First-principles data

Formula  Space group  Theory  Remark  ΔHf [eV atom⁻¹]
Rh3CoSi8  #89  SevenNet-l3i5 (machine-learned potential)  -  -0.4
Bi4SnAl2Zn  #121  PBEsol  -  0.1
Ru3Si2  #164  HSE06  doubtful: it includes the strain energy of another functional's geometry  -0.4
ordered Hf0.5Zr0.5Ni2  #216  PBEsol  -  -0.5